| compound | symmetry | system | functional | surface formation energy [J m-2] |
|---|---|---|---|---|
| LaBN₂ | Cmc2₁ | (111) surface plane | r²SCAN+rVV10 | 1.3 |
| YLiTe₂ | P3̄m1 | (0001) surface plane | r²SCAN+rVV10 | 0.5 |
| AuPtTi | P4/nmm | (111) surface plane | r2SCAN meta-GGA | 1.6 |
| Hg₂Rh₄B₃ | Amm2 | (001) surface plane | r²SCAN+rVV10 | 0.9 |
| Sn₃Ca | Pm3̄m | (110) surface plane | DFT (PBE) | 0.5 |
| spinel Sc₂CdS₄ | - | (311) surface plane | r²SCAN+rVV10 | 0.9 |
| BaSi2 | P6/mmm | (11-20) surface | r²SCAN+rVV10 | 0.5 |
| ScThGe₄ | Amm2 | (001) surface plane | r2SCAN meta-GGA | 1.4 |